First-principles data

Within HSE03, the (1 0 0) facet of hafnium titanate [I-4m2] (3.9-Å-thick slab) is found to have an electron affinity χ of 3.18 eV.
Within r²SCAN, the (11-20) surface of HfTiSi2 [R-3m] (7.6 Å film) is found to have a near-Fermi-level density of states (DOS, window half-width ≈ 0.2 eV) of 0.756 states/eV per atom.
As2SSe2 [Cm] was studied in MACE-MPA-0+D3(BJ) (machine-learned potential), where its modulus of rigidity (Hill average) equals 14.06 GPa, its isotropic Young's modulus in the Voigt–Reuss–Hill (VRH) scheme equals 34.86 GPa and its Poisson's ratio νH in the Hill approximation equals 0.239.
A neutral sulfur vacancy (V_{S}) (site 6 of 6) in MoWS3Se [P3m1] (36-atom supercell, referenced to the pure elements) was studied in LDA (remark: doubtful: it includes the strain energy of another functional's geometry), where its E_f equals 3.61 eV.
Substitutional gallium on the silicon site (Ga_{Si}) (site 2 of 2) in SnMg4Si3N8 [C2] (1 of 6 replaced) was studied in PBE, where its substitutional energy equals 3.60 eV.
Within LDA, a sheet of SnPb3O4 [I4mm] (2 layers) (remark: doubtful) is found to have an electron affinity χ of 2.23 eV.
Within PBEsol, a neutral phosphorus vacancy (V_{P}) (site 5 of 7) in Al6InP7 [Cm] (42-atom supercell) is found to have a mean outward displacement of first-shell atoms from the defect site of -0.218 angstrom and a maximum change in position of a host atom of 0.412 angstrom.
K2HCl [R-3m] was studied in PBE, where its hole eff. mass (directional harmonic avg.) equals 4.989 m_e, its modulus of rigidity (Hill average) equals 8.99 GPa, its isotropic Young's modulus in the Voigt–Reuss–Hill (VRH) scheme equals 22.44 GPa, its elastic tensor component C11 equals 25.08 GPa and its elastic tensor component C12 equals 9.31 GPa.
Within PBEsol, substitutional silicon on the nitrogen site (Si_{N}) (next to 3 In and 3 Sc) in InSc2N3 [P-3m1] (1 of 12 replaced) (remark: doubtful: it includes the strain energy of another functional's geometry) is found to have a substitutional energy of 5.80 eV.
Ag substituting for Os in Os [P63/mmc] (under +1.5% of biaxial strain in the (0001) plane, 6.25% Ag) was studied in PBEsol, where its near-Fermi-level density of states (DOS, window half-width ≈ 0.4 eV) equals 0.728 states/eV per atom.
Within PBE+D3(BJ), a sheet of In3GaTeSe3 [Cm] (1 layer) (remark: doubtful) is found to have an ionization potential of 5.93 eV.
The (10-10) surface of NiAs-type SnCu [P63/mmc] (14.1 Å film) was studied in PBE+D3(BJ), where its calculated VBM–CBM gap equals 0.00 eV.
SiGe [Imm2] was studied in RPBE, where its calculated HOMO-LUMO gap equals 0.068 eV.
Within PBEsol, the (1 1 1) facet of ceria (cerium(IV) oxide) (12.5-Å-thick slab) is found to have a mean NN distance of 2.315 angstrom, a film thickness measured between the outermost atomic centers of 10.82 angstrom and a shortest interatomic distance d_min of 2.302 angstrom.
An atomically thin sheet of Cd2MgCl6 [P-31m] (3-layer) was studied in revPBE+D3(BJ), where its calculated VBM–CBM gap equals 4.10 eV.
An atomically thin sheet of boron nitride was studied in PBEsol, where its ionization potential equals 5.89 eV.
LiScS2 [P3m1] was studied in r²SCAN0, where its calculated maximum gap around the Fermi energy equals 2.554 eV and its calculated HOMO-LUMO gap equals 2.554 eV.
SiGe5N8 [R-3m] was studied in PET-OMAD-S (machine-learned potential), where its modulus of rigidity (Hill average) equals 184.7 GPa, its isotropic Young's modulus in the Voigt–Reuss–Hill (VRH) scheme equals 441.0 GPa, its highest zone-center phonon frequency of the computed cell equals 848.0 cm^-1, its mixing energy relative to Si3N4 and Ge3N4 in the Fd-3m structure equals -0.557 meV per atom, its Poisson's ratio νH in the Hill approximation equals 0.194 and its Vickers hardness HV from an empirical formula equals 27.89 GPa.
The (1 1 1) facet of damiaoite (In2Pt) (11.2-Å-thick slab) was studied in PBE, where its surface energy per unit area equals 0.71 J/m².
HgCd3STeSe2 [Cm] was studied in Stillinger-Weber (force field), where its modulus of rigidity (Hill average) equals 26.39 GPa, its isotropic Young's modulus in the Voigt–Reuss–Hill (VRH) scheme equals 67.76 GPa, its highest zone-center phonon frequency of the computed cell equals 339.1 cm^-1, its mixing energy relative to Cd3HgSTe3 and Cd3HgSSe3 in the R3m structure equals 9.017 meV per atom, its Poisson's ratio νH in the Hill approximation equals 0.284 and its longitudinal acoustic velocity (polycrystalline average) equals 3.745 km s⁻¹.
The (11-20) facet of Zn2ScTe3H [P-6m2] (7.8-Å-thick slab) was studied in r²SCAN (remark: doubtful: it includes the strain energy of another functional's geometry), where its surface energy per unit area equals 0.00 J/m².
Within PW91, Ge substituting for Si in beta-Si3N4 [P63/m] (1 in 12) (remark: doubtful: it includes the strain energy of another functional's geometry) is found to have a substitutional energy of 2.60 eV.
Sb2Te3 [Immm] was studied in LDA, where its near-Fermi-level density of states (DOS, window half-width ≈ 0.2 eV) equals 0.628 states/eV per atom.
Within r²SCAN, a neutral indium vacancy (V_{In}) in In2Ru [Fddd] (24-atom cell, In-rich growth conditions) (remark: doubtful: it includes the strain energy of another functional's geometry) is found to have an E_f of 1.45 eV.
Zn2CdMgO4 [I4/mmm] was studied in PBEsol, where its calculated density equals 6.490 g/cm^3, its mean NN distance equals 2.130 angstrom, its a-axis lattice constant equals 4.405 angstrom, its c-axis length equals 8.743 angstrom, its mean interatomic distance between magnesium and its 6 nearest neighbouring atoms equals 2.145 angstrom and its mean interatomic distance between cadmium and its 6 nearest neighbouring atoms equals 2.248 angstrom.
Within PBEsol, substitutional nitrogen on the oxygen site (N_{O}) in delafossite silver gallate [R-3m] (1 of 14 replaced) (remark: doubtful: the moment doesn't fit the electron count, so bands are partly filled on this k-mesh) is found to have a net spin magnetisation per cell of 0.775 μ_B and a largest atomic spin magnetic moment of 0.112 μ_B.
Within PBEsol, the (100) surface of Ag2CuSn [Pmn21] (4.7 Å film) is found to have a near-Fermi-level density of states (DOS, window half-width ≈ 0.2 eV) of 0.540 states/eV per atom.
Within r²SCAN+rVV10, a sheet of GeBi2Te4 [R-3m] (1 layer) is found to have an electron affinity χ of 4.13 eV.
Within PBEsol, substitutional mercury on the aluminum site (Hg_{Al}) in Al2Ru [Fddd] (1 of 16 replaced) is found to have a calculated HOMO-LUMO gap of 0.000 eV.
Within r²SCAN+D3(BJ), an atomically thin sheet of TaZrS2Se2 [Pm] (1L nanosheet) (remark: doubtful) is found to have an electron work function of 5.17 eV.
Within PBE+D3, Cd2Li4SiGeO8 [C2] is found to have an E_form of -2.00 eV atom⁻¹.
An atomically thin sheet of MoWTe4 [Pmma] (2-layer) was studied in PBE0@PBE, where its calculated VBM–CBM gap equals 2.03 eV.